According to MACE-MPA-0 (machine-learned potential), K2 S1 Sb1 Sc1 Te3 (space group Pm) (-1.2% uniaxial strain along [001]) has a volume per atom of 32.1 Å^3/atom. At the HSE06 hybrid DFT level, In1 Sc1 Se3 Zn1 (space group Cmcm) (+2% biaxial strain in the (010) plane, other dimensions held) shows a theoretical Eg of 1.91 eV. According to DFT (PBEsol), Ag3 Rb1 Te2 (space group P-3m1) (+1.6% biaxial strain in the (0001) plane) has a total energy per atom referenced to zero strain of 1.301 meV per atom and an average in-plane stress (σxx + σyy)/2 (tensile > 0) of 0.368 GPa. At the DFT-LDA level, ScInN2 (space group Pmn21) shows an electron band mass of 0.36 m₀.